Simulation summary

## Pt$_{2}$Si$_{3}$ (P6$_{3}$/mmc, hexagonal), titanium substituting for silicon (4-fold site), 1 in 18
LDA results
remark: doubtful: it includes the strain energy of another functional's geometry
energy of substitution: -0.4 eV

## cubic RbCdF$_{3}$ (Pm$\bar{3}$m, cubic), indium substituting for cadmium, 1 in 7
r2SCAN results
energy of substitution: 0.5 eV

## RuAl$_{12}$ (Im$\bar{3}$, cubic), neutral aluminum-site vacancy, 26-atom cell
MS-PBEl results
DOS near E$_{F}$ (about ±0.4 eV): 0.285 states/eV per atom

## Sn2S3Te (Pmc21), sheet, 1 layer
rVV10 results
ΔE$_{f}$: -0.3 eV atom⁻¹